Sc$_{2}$GeSb$_{2}$Te$_{7}$ [P$\bar{3}$m1, No. 164], +2% biaxial strain in the (0001) plane, other dimensions held
functional: r2SCAN+rVV10
strain energy: 7.048 meV per atom
mean in-plane stress σ$_{∥}$ (positive = tensile): 1.757 GPa

Cu3Sn [P63/mmc], +2% biaxial strain in the (0001) plane, other dimensions held
functional: PET-OMAD-S (machine-learned potential)
strain energy: 7.571 meV per atom
mean in-plane stress σ$_{∥}$ (positive = tensile): 4.148 GPa

MgZnSe$_{2}$ [R3m, No. 160], +1.5% biaxial strain in the (0001) plane
functional: r2SCAN meta-GGA
strain energy: 3.655 meV per atom
mean in-plane stress σ$_{∥}$ (positive = tensile): 1.604 GPa

Ba$_{3}$As$_{2}$P$_{4}$N$_{8}$O$_{6}$ [P$\bar{1}$, No. 2], -2.4% uniaxial strain along [001]
functional: r2SCAN meta-GGA
strain energy: 4.062 meV per atom
longitudinal stress in uniaxial tension (+) or compression (−): -3.936 GPa

tetragonal perovskite SrHfO$_{3}$, +1% biaxial strain in the (001) plane
functional: r2SCAN meta-GGA
strain energy: 2.678 meV per atom
mean in-plane stress σ$_{∥}$ (positive = tensile): 3.087 GPa

Ba$_{3}$Hf$_{2}$O$_{7}$ [I4/mmm, No. 139], -0.75% biaxial strain in the (100) plane
functional: PET-OMat-S (machine-learned potential)
strain energy: 1.503 meV per atom
mean in-plane stress σ$_{∥}$ (positive = tensile): -2.047 GPa

Cd$_{2}$HgZnTe$_{4}$ [P3m1, No. 156], +4.5% shear strain between [0001] and [11-20]
functional: GGA-PBEsol
strain energy: 2.605 meV per atom
stress in shear: 0.568 GPa

Ta$_{5}$Ru [C2/m, No. 12], +3% uniaxial strain along [010]
functional: PET-OMat-S (machine-learned potential)
strain energy: 8.850 meV per atom
longitudinal stress in uniaxial tension (+) or compression (−): 5.485 GPa

MgFePt2 [P4/mmm], +1% biaxial strain in the (001) plane, other dimensions held
functional: SevenNet-l3i5 (machine-learned potential)
remark: doubtful: it relaxed to a cell whose proportions differ from the given one's by over 8%
strain energy: 3.774 meV per atom
mean in-plane stress σ$_{∥}$ (positive = tensile): 4.077 GPa

InAl$_{3}$N$_{4}$ [P3m1, No. 156], +1% uniaxial strain along [0001]
functional: r2SCAN meta-GGA
strain energy: 1.171 meV per atom
longitudinal stress in uniaxial tension (+) or compression (−): 3.322 GPa

ScZrTaO$_{6}$ [P4$_{2}$nm, No. 102], +2.4% biaxial strain in the (001) plane, other dimensions held
functional: r2SCAN meta-GGA
remark: doubtful: two programs disagree under PBEsol
strain energy: 18.64 meV per atom

α-quartz GeO$_{2}$ [P3$_{1}$21, No. 152], +0.8% uniaxial strain along [1-100]
functional: rigid-ion Morse (force field)
strain energy: 0.137 meV per atom
longitudinal stress in uniaxial tension (+) or compression (−): 0.278 GPa

SnGe4Se4Te [R3m], -0.75% biaxial strain in the (0001) plane
functional: GGA-PBEsol
strain energy: 0.824 meV per atom
mean in-plane stress σ$_{∥}$ (positive = tensile): -0.746 GPa

NbCoSi [F-43m], +3% uniaxial strain along [111]
functional: PET-OMat-S (machine-learned potential)
strain energy: 9.701 meV per atom
longitudinal stress in uniaxial tension (+) or compression (−): 6.795 GPa

YWN$_{3}$ [Pm, No. 6], -1.2% biaxial strain in the (001) plane
functional: PET-OMat-S (machine-learned potential)
strain energy: 3.123 meV per atom
mean in-plane stress σ$_{∥}$ (positive = tensile): -2.677 GPa

CdHg$_{5}$Te$_{6}$ [P3m1, No. 156], -0.8% uniaxial strain along [0001]
functional: r2SCAN meta-GGA
strain energy: 0.328 meV per atom
longitudinal stress in uniaxial tension (+) or compression (−): -0.362 GPa